Computed values

Q: What does DFT-r2SCAN give for a substitutional Na impurity (Na(C)) in cubic diamond (C) (overall spin moment 2 μB when the defect charge is +1, 3 μB when it is 0, metastable arrangement when it is +1) (remark: may be a broken-symmetry spin state)?
A: The mass-weighted displacement ΔQ between charge states +1 and 0 is 0.24 amu^½ Å and the largest atom displacement on changing charge state, +1/0 is 0.03 angstrom.